Simulation summary

1. theta-TaN(0001) terminated by Ta, ordered monolayer of the thiol C10H5F17S (R-SH → RS* + ½ H2, R = 1H,1H,2H,2H-perfluorodecyl), surface density 3.36 molecules per nm², 1 in each cell: optB88-vdW on rev-vdW-DF2 geometries (remark: this kind of calculation missed its lab check; such changes were mostly too negative; noisy by about 0.05 eV) work function shift relative to the uncoated surface -0.56 eV
2. bare AlN(10-10) surface, ordered monolayer of the thiol C6H6S (R-SH → RS* + H*, R = phenyl, H* on a surface anion), surface density 2.59 molecules per nm², 2 in each cell: BEEF-vdW on rev-vdW-DF2 geometries (remark: this kind of calculation missed its lab check; such changes were mostly too negative) work function change upon coating (vacuum level shift, no band bending) -0.57 eV
3. bare rutile TiO2(110), ordered monolayer of the carboxylic acid C7H6O2 (R-COOH → RCOO* + H*, R = phenyl, H* on a surface anion), 2.61 molecules per nm², 1 per cell: rev-vdW-DF2 (remark: this kind of calculation missed its lab check; sensitive to the slab's thickness; such changes were mostly too negative) work function change upon coating (vacuum level shift, no band bending) -1.82 eV
4. bare Ta(110), ordered monolayer of the alkyne C10H18 (R-C≡CH → RCC* + ½ H2, R = octyl), 5.21 molecules per nm², 2 per cell: BEEF-vdW on rev-vdW-DF2 geometries (remark: this kind of calculation missed its lab check; such changes were mostly too negative) work function shift relative to the uncoated surface -0.79 eV
5. clean hexagonal La2O3(0001), ordered monolayer of the amine C10H6F17N (R-NH2 → RNH2*, R = 1H,1H,2H,2H-perfluorodecyl), surface density 2.99 molecules per nm², 2 in each cell: optB88-vdW on rev-vdW-DF2 geometries (remark: this kind of calculation missed its lab check; such changes were mostly too negative) work function change upon coating (vacuum level shift, no band bending) -0.23 eV
6. bare RuAl(110) surface, ordered monolayer of the thiol C11H25NS (R-SH → RS* + ½ H2, R = 11-aminoundecyl), surface density 3.19 molecules per nm², 2 in each cell: r2SCAN+rVV10 on rev-vdW-DF2 geometries (remark: this kind of calculation missed its lab check; r2SCAN+rVV10's magnetism here may be an artefact; such changes were mostly too negative) work function shift relative to the uncoated surface -1.02 eV
7. (111) face of bare aluminum, ordered monolayer of the amine C8H19N (R-NH2 → RNH2*, R = octyl), surface density 3.63 molecules per nm², 1 in each cell: r2SCAN+rVV10 on rev-vdW-DF2 geometries (remark: this kind of calculation missed its lab check; such changes were mostly too negative; a thicker slab binds a little more weakly) work function shift relative to the uncoated surface -2.53 eV
8. hydroxylated rutile SnO2(110), with 4.7 terminal OH and 4.7 bridging OH per nm², ordered monolayer of the silanetriol C12H28O3Si (O-H* + R-Si(OH)3 → O-Si(OH)2R* + H2O, R = dodecyl), 3.11 molecules per nm², 2 per cell: BEEF-vdW on rev-vdW-DF2 geometries (remark: this kind of calculation missed its lab check; sensitive to the slab's thickness; such changes were mostly too negative; the silanes aren't cross-linked) work function change upon coating (vacuum level shift, no band bending) 0.23 eV
9. (111) face of bare gold, ordered monolayer of the carboxylic acid C8H8O2 (R-COOH → RCOO* + ½ H2, R = benzyl), surface density 3.43 molecules per nm², 1 in each cell: rev-vdW-DF2 (remark: this kind of calculation missed its lab check; such changes were mostly too negative; without the herringbone reconstruction) work function shift relative to the uncoated surface -0.67 eV
10. hydroxyl-terminated α-Al2O3(0001) (bridging OH, 15.3 nm⁻²), ordered monolayer of the aminosilane C15H35NOSi (O-H* + R-SiMe2(NMe2) → O-SiMe2R* + HNMe2, R = 11-hydroxyundecyl), surface density 2.04 molecules per nm², 2 in each cell: optB88-vdW on rev-vdW-DF2 geometries (remark: this kind of calculation missed its lab check; such changes were mostly too negative) work function change upon coating (vacuum level shift, no band bending) 0.17 eV
11. (111) face of bare iridium, ordered monolayer of the alkyne C6H10 (R-C≡CH → RCC* + ½ H2, R = butyl), surface density 3.93 molecules per nm², 1 in each cell: r2SCAN+rVV10 on rev-vdW-DF2 geometries (remark: this kind of calculation missed its lab check; such changes were mostly too negative) work function shift relative to the uncoated surface -1.89 eV
12. adsorbate-free monoclinic ZrO2(001) surface, ordered monolayer of the sulfonic acid C12H26O3S (R-SO3H → RSO3* + H*, R = dodecyl, H* on a surface anion), surface density 2.48 molecules per nm², 2 in each cell: optB88-vdW on rev-vdW-DF2 geometries (remark: this kind of calculation missed its lab check; such changes were mostly too negative; the surface may rebuild to a lower form; includes a rearrangement of the surface) work function change upon coating (vacuum level shift, no band bending) -1.04 eV